Calculated properties

Compound & Space group & Case & Method & Remark & Result \\
\hline
fergusonite yttrium niobate & - & [100], [010] shear strain component = +3.38% & LDA & - & hole effective mass (harmonic mean over directions) 1.732 mₑ \\
Al4As3Na4P & P1 & - & PBEsol & - & hole effective mass (harmonic mean over directions) 0.609 mₑ \\
chalcopyrite silver thiogallate & I-42d & - & PBEsol & - & hole effective mass (harmonic mean over directions) 0.329 mₑ; median of the optical transition energies 4.895 eV \\
Br2GeI2Rb2 & I4/mmm & +2% (001) biaxial strain & r2SCAN & - & hole effective mass (harmonic mean over directions) 0.235 mₑ; E_strained − E_unstrained 3.907 meV atom⁻¹; mean in-plane normal stress in the tension-positive convention 0.786 GPa \\
sodium antimony disulfide & C2/m & - & PBEsol & doubtful: the gap is so narrow that the bands may be inverted & hole effective mass (harmonic mean over directions) 0.049 mₑ \\
Al2LuO6Y & P-3m1 & +1% [1-100] uniaxial strain & PBEsol & - & hole effective mass (harmonic mean over directions) 1.211 mₑ; E_strained − E_unstrained 0.589 meV atom⁻¹; uniaxial stress σ (positive in tension) 1.794 GPa \\
AlCu2InO4 & P2/m & - & PBEsol & - & hole effective mass (harmonic mean over directions) 1.147 mₑ; shear modulus (VRH average) 54.75 GPa; Young's modulus (Voigt–Reuss–Hill average) 147.0 GPa; VRH Poisson's ratio 0.342; isotropic aggregate VP 6.231 km s⁻¹ \\
carbon disulfide & P42/mnm & under 2 GPa & HISS & doubtful & hole effective mass (harmonic mean over directions) 0.755 mₑ \\
double perovskite Ca2LaNbO6 & - & -0.5% [001] uniaxial strain & PBEsol & - & hole effective mass (harmonic mean over directions) 3.185 mₑ; E_strained − E_unstrained 0.160 meV atom⁻¹; uniaxial stress σ (positive in tension) -0.630 GPa \\
BeZrIrAl & F-43m & - & mTASK & - & hole effective mass (harmonic mean over directions) 0.450 mₑ \\
Mg2O3Te2Zn3 & P1 & - & r2SCAN & - & hole effective mass (harmonic mean over directions) 1.221 mₑ \\
hexagonal yttria & P-3m1 & uniaxial ε_[11-20] = -3%, ε⊥ = 0 & GLLB-SC & - & hole effective mass (harmonic mean over directions) 1.075 mₑ \\
Be4CdS3Te2 & Imm2 & [001], [100] shear strain component = +2.25% & HLE16 & - & hole effective mass (harmonic mean over directions) 0.557 mₑ \\
C12H12N2Te2 & P-1 & under 6 GPa & LDA & - & hole effective mass (harmonic mean over directions) 0.734 mₑ \\
Sr2NbN3 & C2/c & -1% biaxial strain in the (001) plane & r2SCAN & - & hole effective mass (harmonic mean over directions) 1.812 mₑ; E_strained − E_unstrained 1.915 meV atom⁻¹; mean in-plane normal stress in the tension-positive convention -1.563 GPa \\
C14H12N2O4 & P-1 & - & r2SCAN+D4 & doubtful & hole effective mass (harmonic mean over directions) 4.008 mₑ \\